| compound | space group | method | result |
|---|---|---|---|
| strontium iridium zinc germanide (Sr$_{2}$IrZn$_{3}$Ge$_{4}$) | P$\bar{4}$m2 | r2SCAN | real permittivity ε′ at 633 nm -3.5; imaginary part of the dielectric function at 633 nm 8.7 |
| cesium potassium protactinium fluoride (CsKPaF$_{6}$) | P$\bar{3}$1c | r²SCAN shifted to the HSE06 gap | direct absorption edge (α = 1 μm⁻¹) 4.93 eV; computed energy difference ΔE (absorption onset minus band gap) 1.95 eV; direct absorption edge (α = 10 μm⁻¹) 5.17 eV; coefficient of direct absorption for 589 nm light 0.00 per μm; ideal solar cell efficiency η (thickness L = 0.5 μm, direct absorption) 0.2 % |